DFT results

Within HSE06, BSi2As (I-42d, no. 122) (pressure: 3 GPa) is found to have a volume of 15.8 Å³ per atom.